DFT results

The (001) surface of LaNi2Sn2 (I4/mmm) (ending in La over Sn) was studied in r2SCAN, where its electron work function equals 2.12 eV.
Within r2SCAN+rVV10, tetragonal Ta5Te2 (I4/mmm, tetragonal) is found to have a layer strain upon isolation from the bulk of 0.3 %, an interlayer spacing in the crystal of 12.54 angstrom and a min. interlayer contact length of 4.08 angstrom.
an orthorhombic Pt5Ga3(110) slab (Cmmm, orthorhombic) (terminated by Pt over PtGa) was studied in r2SCAN, where its electron work function equals 5.18 eV.
Within r2SCAN+rVV10 with HSE06 band edges, a vacancy on the barium sublattice in orthorhombic BaYAgSe3 (Cmcm, orthorhombic) (under the most favorable growth conditions for the defect) (remark: further charges may be stable) is found to have a formation energy (charge -1, Fermi level at VBM) of 2.00 eV and a formation energy (charge -2, Fermi level at VBM) of 2.19 eV.